r²SCAN+rVV10 gives TaOCl2 in C2/m a D_calc of 5.59 g/cm3, an energy above the lowest-energy combination of other phases of -3 meV per atom and a cohesive energy per atom of 5.61 eV per atom. DFT-r2SCAN predicts that Sc5Te4Se4 in P-1 has a D_calc of 4.83 g/cm3, an energy above the lowest-energy combination of other phases of 88 meV per atom, a cohesive energy per atom of 4.59 eV per atom and a density of states at the Fermi level of 0.11 per eV per atom. DFT-r2SCAN gives Th4Co5AlSi14 in I4 a D_calc of 6.77 g/cm3, an energy above the lowest-energy combination of other phases of 97 meV per atom, a cohesive energy per atom of 5.33 eV per atom and a density of states at the Fermi level of 0.38 per eV per atom. DFT-r2SCAN gives Co3Rh2Pd4 in Cmcm a D_calc of 10.95 g/cm3, a cohesive energy per atom of 4.57 eV per atom and a density of states at the Fermi level of 0.763 per eV per atom. r²SCAN+rVV10 predicts that SrZn3O4 in P2/c has a D_calc of 5.36 g/cm3 and a cohesive energy per atom of 4.23 eV per atom. DFT-r2SCAN predicts that TiTa4C5 in I4/m has a D_calc of 12.64 g/cm3, an energy above the lowest-energy combination of other phases of -2 meV per atom, a cohesive energy per atom of 8.25 eV per atom and a density of states at the Fermi level of 0.30 per eV per atom. DFT-r2SCAN gives VSb4S8 in I-4m2 a D_calc of 3.82 g/cm3, an energy above the lowest-energy combination of other phases of 99 meV per atom, a cohesive energy per atom of 3.34 eV per atom and a density of states at the Fermi level of 0.23 per eV per atom. r²SCAN+U gives Ni3Mn3V4O16 in C2 a D_calc of 4.54 g/cm3 and an energy above the lowest-energy combination of other phases of 2 meV per atom. DFT-r2SCAN gives CaNd2Os3Si9 in Fmm2 a D_calc of 7.17 g/cm3, an energy above the lowest-energy combination of other phases of 47 meV per atom and a density of states at the Fermi level of 0.37 per eV per atom. DFT-r2SCAN predicts that YbNb8C6As4 in P2/m has a D_calc of 7.57 g/cm3, an energy above the lowest-energy combination of other phases of 128 meV per atom, a cohesive energy per atom of 6.45 eV per atom and a density of states at the Fermi level of 0.44 per eV per atom. DFT-r2SCAN gives BaMg2Al2N4 in P4/m a D_calc of 4.25 g/cm3 and a cohesive energy per atom of 4.74 eV per atom. r²SCAN+rVV10 predicts that Cs2TeSe3 in P21/c has a D_calc of 4.38 g/cm3, an energy above the lowest-energy combination of other phases of 11 meV per atom and a cohesive energy per atom of 2.91 eV per atom. DFT-r2SCAN gives NaPd3 in Pm-3m a D_calc of 9.09 g/cm3, a cohesive energy per atom of 3.36 eV per atom and a density of states at the Fermi level of 0.969 per eV per atom. DFT-r2SCAN gives NaTi9Ta4NS25 in P3 a D_calc of 3.72 g/cm3, an energy above the lowest-energy combination of other phases of 29 meV per atom, a cohesive energy per atom of 5.25 eV per atom and a density of states at the Fermi level of 0.32 per eV per atom. DFT-r2SCAN predicts that Zn16Ge16AsN31 in P1 has a D_calc of 6.07 g/cm3, an energy above the lowest-energy combination of other phases of 43 meV per atom and a cohesive energy per atom of 3.99 eV per atom. r²SCAN+rVV10 predicts that MgSn5Si4Te12 in P312 has a D_calc of 5.26 g/cm3, an energy above the lowest-energy combination of other phases of 55 meV per atom and a cohesive energy per atom of 3.31 eV per atom. DFT-HSE06 gives LiGaNb2O4 in P63/mmc a D_calc of 6.32 g/cm3 and an energy above the lowest-energy combination of other phases of 54 meV per atom. DFT-r2SCAN gives Ta2Co3IrGa2 in P-4m2 a D_calc of 13.23 g/cm3, an energy above the lowest-energy combination of other phases of 8 meV per atom, a cohesive energy per atom of 5.80 eV per atom and a density of states at the Fermi level of 0.18 per eV per atom. DFT-r2SCAN predicts that Pt7ZnGa4 in P4mm has a D_calc of 16.07 g/cm3, an energy above the lowest-energy combination of other phases of 99 meV per atom, a cohesive energy per atom of 4.92 eV per atom and a density of states at the Fermi level of 0.27 per eV per atom. DFT-r2SCAN predicts that MgTiGe3O9 in P-1 has a D_calc of 5.28 g/cm3, an energy above the lowest-energy combination of other phases of 39 meV per atom and a cohesive energy per atom of 5.41 eV per atom. DFT-r2SCAN gives GdGe39SbTe8Se31 in P1 a D_calc of 5.26 g/cm3, an energy above the lowest-energy combination of other phases of 89 meV per atom and a cohesive energy per atom of 3.35 eV per atom. DFT-r2SCAN gives V57Te7 in Im-3m a D_calc of 7.06 g/cm3, an energy above the lowest-energy combination of other phases of 109 meV per atom, a cohesive energy per atom of 4.44 eV per atom and a density of states at the Fermi level of 0.91 per eV per atom. DFT-r2SCAN predicts that Na2CuVO4 in Pmn21 has a D_calc of 3.52 g/cm3, an energy above the lowest-energy combination of other phases of 53 meV per atom and a cohesive energy per atom of 4.76 eV per atom. r²SCAN+rVV10 predicts that Na26Mg26RhBi25 in P4 (no spin) has a D_calc of 4.91 g/cm3 and a cohesive energy per atom of 2.35 eV per atom.